{"formula": "Pd diffusion in the Ru bulk", "xc": "r2SCAN meta-GGA", "remark": "this method missed its lab check", "activation energy including any defect formation [eV]": 4.98}
{"formula": "C diffusion in the Cu bulk", "xc": "RPBE+D4", "remark": "the same calculation in r2SCAN missed its lab check", "activation energy including any defect formation [eV]": 1.23}
{"formula": "diffusion of Mg through the fcc Rh lattice", "xc": "r2SCAN meta-GGA", "remark": "this method missed its lab check", "activation energy including any defect formation [eV]": 3.59}
{"formula": "Cl diffusion along the Σ13 (510)[001] symmetric tilt grain boundary in bcc Mo", "xc": "r2SCAN meta-GGA", "remark": "this method missed its lab check", "activation energy including any defect formation (along [001]) [eV]": 1.31}
{"formula": "grain boundary diffusion of Si along the Σ5 (310)[001] symmetric tilt grain boundary in fcc Ir", "xc": "RPBE", "remark": "the same calculation in r2SCAN missed its lab check", "activation energy including any defect formation (along [001]) [eV]": 1.81, "activation energy including any defect formation (along [1-30]) [eV]": 1.99, "activation energy in the easiest direction minus the bulk's [eV]": -1.18, "activation energy in the easiest direction minus the bulk's, plus the segregation energy [eV]": -2.07}
{"formula": "B diffusion along the coincidence interface of Cu(111) with Si-terminated 3C-SiC(111)", "case": "matched at 13:9 surface cells, rotated by 13.9°, SiC strained by -1.4% and -1.4%", "xc": "r2SCAN meta-GGA", "remark": "this method missed its lab check; an idealized interface", "activation energy including any defect formation (along [-101]) [eV]": 1.40, "activation energy including any defect formation (along [1-21]) [eV]": 1.40, "activation energy in the easiest direction minus the bulk's [eV]": 0.45, "activation energy in the easiest direction minus the bulk's, plus the segregation energy [eV]": -0.55}